First-principles data

At the GFN1-xTB (tight binding) level, a nanosheet of ordered MoS₀.₅Se₁.₅ (uniaxial Δa/a0 = +1.6%, with a the shortest lattice vector) shows a calculated minimum direct energy gap of 1.270 eV.

According to GLLB-SC, Zn₃SSeTe [P3m1] (-1.5% (0001) biaxial strain) has a calculated minimum direct energy gap of 0.763 eV.